{"compound": "4L GaSe (AbbA/BaaB/AbbA/BaaB)", "system": "anion positions in capital letters, lowest atomic plane first", "method": "optB86b-vdW", "remark": "not checked against measurements", "lattice constant (fixed at the lone layer's) [Å]": 3.773, "electrostatic potential step (vacuum above minus below) [mV]": 0.0, "out-of-plane 2D polarization (positive upward) [pC/m]": 0.000}